First-principles data

| crystal | space group | functional | result |
|---|---|---|---|
| Hf-Cu-Zn compound HfCu2Zn | P4/mmm | hybrid DFT (HSE06) | heat of formation -0.1 eV/atom |
| Ag2GeSTe2 | Cmc21 | PET-OMAD-S+D3(BJ) (machine-learned potential) | lowest optical phonon frequency at Γ (imaginary shown as negative) 25.52 cm^-1 |